Calculated properties

Calculations on Al(CH3CH(CH2)CH3)(iPr-amd) adsorbed on Al-terminated Ni2Al3(10-11) (iPr-amd: N,N'-diisopropylacetamidinate) with RPBE//rev-vdW-DF2 (remark: the same calculation in rev-vdW-DF2 missed its lab check) yield a reaction energy to form it from solid aluminum and gaseous CH₄, NH₃ and H₂ of 10.74 eV.

With HISS, we obtain for F_i in amorphous InGaZnO₄ generated with a cooling rate of 3 K/ps (at a site where it rests at charge -1 as a fluoride ion, with F bonded to Ga at 2.00 Å, Zn at 2.13 Å, In at 2.30 Å, Fermi level at the conduction band minimum, against ½F2) (remark: a learned potential made the glass; not checked against measurements; one site in one model; includes a lasting rearrangement of the glass) a formation energy in charge state -1 of -3.95 eV.

With HSE06, we obtain for hydrogen interstitial defect in a-In-Ga-O, In/Ga = 2/1 (mean over 6 sites with 1 In + 2 Ga around the hydroxyl's O, Fermi level at the conduction band minimum, against ½H2) (remark: a learned potential made the glass; not checked against measurements) a formation energy in charge state +1 of -0.80 eV.

Calculations on the molecular O₂ interstitial defect in amorphous GaZnO (Ga/Zn = 5/1) (at a site beside a void where it rests at charge 0 as a triplet O2 molecule, with O bonded to no metal, and O bonded to no metal, Fermi level at the conduction band minimum, against O2 gas) with HISS (remark: a learned potential made the glass; not checked against measurements, and a related check on crystals missed; without dispersion; one site in one model) yield a formation energy in charge state 0 of 0.88 eV, a formation energy in charge state -1 of -1.07 eV and a formation energy in charge state -2 of -2.36 eV.